Calculated properties

At the transition-state theory on ωB97M-V//r²SCAN+rVV10 level, the reaction O-H* + HfCp2Cl2 → O-Hf(C5H5)2Cl* + HCl (HfCp2Cl2 = dichlorobis(cyclopentadienyl)hafnium) at a full inhibitor layer of aniline (bound by aniline + OH* → C6H6N* + H2O; 4.2 per nm²), less one molecule per cell, on a-HfO₂ slab with 6.7 surface OH per nm² (1.19 nm² surface unit cell, gas-phase pressure of 10 Pa) (remark: not checked against measurements; a surface atom is drawn up, over an unknown barrier; from a constrained structure, not a true saddle; one patch of a glass that a learned potential made; with estimated vibrations) shows a log10 of the site-normalized net reaction rate in s⁻¹ at 150 °C, with competing channels neglected of -14.7, a log10 of the site-normalized net reaction rate in s⁻¹ at 250 °C, with competing channels neglected of -11.6 and a log10 of the site-normalized net reaction rate in s⁻¹ at 350 °C, with competing channels neglected of -9.6.

At the transition-state theory on HSE06-D3(BJ)//r²SCAN+rVV10 level, the reaction O-H* + Hf(NMe2)4 → O-Hf(NMe2)3* + HNMe2 (Hf(NMe2)4 = tetrakis(dimethylamido)hafnium) at a full inhibitor layer of HCOOH (bound by HCOOH + OH* → CHO2* + H2O; 4.1 per nm²), less one molecule per cell, on a-SiO₂ slab with 4.1 surface OH per nm² (1.45 nm² surface unit cell, gas-phase pressure of 10 Pa) (remark: not checked against measurements; from a constrained structure, not a true saddle; one patch of a glass that a learned potential made; the slab has a lower form; with estimated vibrations) shows a log10 of the site-normalized net reaction rate in s⁻¹ at 150 °C, with competing channels neglected of 3.5, a log10 of the site-normalized net reaction rate in s⁻¹ at 250 °C, with competing channels neglected of 1.9 and a log10 of the site-normalized net reaction rate in s⁻¹ at 350 °C, with competing channels neglected of 0.7.

According to transition-state theory on rev-vdW-DF2//r²SCAN+rVV10, the reaction Mo(CO)6 → Mo(CO)5* + CO at a full inhibitor layer of isopropanol (bound by iPrOH + OH* → C3H7O* + H2O; 3.6 per nm²), less one molecule per cell, on amorphous Al2O3 with 7.2 OH per nm² (1.11 nm² cell, gas at 10 Pa) (remark: not checked against measurements; one patch of a glass that a learned potential made; the slab has a lower form; with estimated vibrations) has a log10 of the site-normalized net reaction rate in s⁻¹ at 150 °C, with competing channels neglected of -14.8, a log10 of the site-normalized net reaction rate in s⁻¹ at 250 °C, with competing channels neglected of -12.0 and a log10 of the site-normalized net reaction rate in s⁻¹ at 350 °C, with competing channels neglected of -10.0.

According to transition-state theory on optB88-vdW//r²SCAN+rVV10, the reaction Ru(EtCp)2 → C14H17Ru* + H* (by C-H scission; Ru(EtCp)2 = bis(ethylcyclopentadienyl)ruthenium) at a full inhibitor layer of aniline (bound by aniline → C6H6N* + ½ H2; 3.4 per nm²), less one molecule per cell, on bare WC(0001), ending in W (0.88 nm² surface unit cell, gas-phase pressure of 10 Pa) (remark: not checked against measurements; assumes that the H is carried off; crowded by its periodic images; with estimated vibrations) has a log10 of the site-normalized net reaction rate in s⁻¹ at 150 °C, with competing channels neglected of 4.2, a log10 of the site-normalized net reaction rate in s⁻¹ at 250 °C, with competing channels neglected of 4.1 and a log10 of the site-normalized net reaction rate in s⁻¹ at 350 °C, with competing channels neglected of 4.1.

According to transition-state theory on HSE06-D3(BJ)//r²SCAN+rVV10, the reaction N-H* + Hf(NMe2)4 → N-Hf(NMe2)3* + HNMe2 (Hf(NMe2)4 = tetrakis(dimethylamido)hafnium) at a full inhibitor layer of HCOOH (bound by HCOOH + NH2* → CHO2* + NH3; 4.3 per nm²), less one molecule per cell, on a-Si₃N₄ slab terminated by NH₂ (4.3 nm⁻²) and NH (4.3 nm⁻²) (1.16 nm² surface unit cell, gas-phase pressure of 10 Pa) (remark: not checked against measurements; an unconfirmed saddle; its edge-sharing tetrahedra may be unusually reactive; one patch of a glass that a learned potential made; other bonds change too; the separated products may be too high; the slab has a lower form; with estimated vibrations) has a log10 of the site-normalized net reaction rate in s⁻¹ at 150 °C, with competing channels neglected of -1.9, a log10 of the site-normalized net reaction rate in s⁻¹ at 250 °C, with competing channels neglected of -2.6 and a log10 of the site-normalized net reaction rate in s⁻¹ at 350 °C, with competing channels neglected of -3.1.

According to transition-state theory on rev-vdW-DF2//r²SCAN+rVV10, the reaction MoO2Cl2 → MoOCl2* + O* at a full inhibitor layer of 3-hexyne (bound by hexyne → C6H9* + ½ H2; 3.2 per nm²), less one molecule per cell, on clean Ru(0001) surface (1.57 nm² surface unit cell, gas-phase pressure of 10 Pa) (remark: not checked against measurements; from a constrained structure, not a true saddle; the product can fall back, so it assumes a further step that takes 1 s; with estimated vibrations) has a log10 of the site-normalized net reaction rate in s⁻¹ at 250 °C, with competing channels neglected of -4.6, a log10 of the site-normalized net reaction rate in s⁻¹ at 400 °C, with competing channels neglected of -6.6 and a log10 of the site-normalized net reaction rate in s⁻¹ at 550 °C, with competing channels neglected of -7.8.

At the transition-state theory on r²SCAN+rVV10 level, the reaction [C2H3O2]* + Ru(EtCp)2 → EtCp* + [C2H3O2]Ru(EtCp)* (Ru(EtCp)2 = bis(ethylcyclopentadienyl)ruthenium) at a full inhibitor layer of acetic acid (bound by AcOH → C2H3O2* + ½ H2; 7.4 per nm²) on clean W(110) surface (1.48 nm² surface unit cell, gas-phase pressure of 10 Pa) (remark: not checked against measurements; from a constrained structure, not a true saddle; the final products' energy is unknown; with estimated vibrations) shows a log10 of the site-normalized net reaction rate in s⁻¹ at 150 °C, with competing channels neglected of -109.2, a log10 of the site-normalized net reaction rate in s⁻¹ at 250 °C, with competing channels neglected of -88.7 and a log10 of the site-normalized net reaction rate in s⁻¹ at 350 °C, with competing channels neglected of -74.7.

According to transition-state theory on r²SCAN+rVV10, the reaction Hf(OiPr)4 → Hf(OiPr)3* + OiPr* (Hf(OiPr)4 = tetraisopropoxohafnium) on amorphous Ta2O5 with 4.7 OH per nm² (1.27 nm² cell, gas at 10 Pa) (remark: this method missed its lab check on sticking probabilities; crowded by its periodic images; one patch of a glass that a learned potential made; the adsorbed molecule has a nearly broken bond; the product can fall back, so it assumes a further step that takes 1 s; the saddle may be that of another motion; the slab has a lower form; with estimated vibrations) has a log10 of the site-normalized net reaction rate in s⁻¹ at 150 °C, with competing channels neglected of 2.8, a log10 of the site-normalized net reaction rate in s⁻¹ at 250 °C, with competing channels neglected of 3.9, a log10 of the site-normalized net reaction rate in s⁻¹ at 350 °C, with competing channels neglected of 3.7 and a log10 of the site-normalized net reaction rate in s⁻¹ at 450 °C, with competing channels neglected of 2.8.